First-principles data

[r2SCAN] Ti-doped Σ5 (001) twist grain boundary in fcc Rh, 0.72 nm² per solute atom (remark: not checked against measurements): free-surface segregation energy from a substitutional site in bulk Rh (negative if bound) (solute at its most stable site on either fracture surface) = -0.36 eV
[r2SCAN] Ni segregant at the Ti-terminated Rh(111)/TiN(111) coincidence interface, Γ = 1/1.00 atoms/nm², 16:13 interface supercell, twisted by 13.9°, TiN lattice strained -0.4% and -0.4% (remark: not checked against measurements; an idealized interface, with no sites tried inside the TiN; the conductor would break within itself first): free-surface segregation energy from a substitutional site in bulk Rh (negative if bound) (solute on the TiN fracture surface) = 0.07 eV
[r2SCAN] Cu at the coincidence interface of Rh(111) with O-terminated α-quartz SiO2(0001), one solute atom per 0.81 nm², matched at 13:4 surface cells, rotated by 13.9°, SiO2 strained by -1.5% and -1.5% (remark: not checked against measurements; an idealized interface, with no sites tried inside the SiO2; the host has moments that may be an artifact; the fracture surfaces are metastable; the bare oxygen-rich face may have a lower form): free-surface segregation energy from a substitutional site in bulk Rh (negative if bound) (solute on the Rh fracture surface) = -1.08 eV
[r2SCAN] cobalt at the coincidence-lattice interface of rhodium (111) with the tantalum-terminated (0001) face of WC-type TaN, Γ = 1/1.00 atoms/nm², 16:13 interface supercell, twisted by 13.9°, TaN lattice strained 1.5% and 1.5% (remark: not checked against measurements; an idealized interface, with no sites tried inside the TaN; the host has moments that may be an artifact; the conductor would break within itself first): free-surface segregation energy from a substitutional site in bulk Rh (negative if bound) (solute on the TaN fracture surface) = -0.23 eV
[r2SCAN] P at the coherent interface of Rh(111) with Ru(0001), one solute atom per 0.75 nm², matched at 1:1 surface cells, rotated by 0°, Ru strained by -0.6% and -0.6% (remark: not checked against measurements; an idealized interface, with no sites tried inside the Ru; the host has moments that may be an artifact; the conductor would break within itself first): free-surface segregation energy from a substitutional site in bulk Rh (negative if bound) (solute on the Rh fracture surface) = -1.88 eV
[r2SCAN] S at the Rh(111)/bcc Ta(110) coincidence interface, one solute per 0.75 nm² of interface, lattice-matched at 6:5 surface cells with a 19.5° twist, mismatch strain of -0.4% and -2.4% taken up by Ta (remark: not checked against measurements; an idealized interface, with no sites tried inside the Ta; the host has moments that may be an artifact; the conductor would break within itself first): free-surface segregation energy from a substitutional site in bulk Rh (negative if bound) (solute on the Rh fracture surface) = -3.49 eV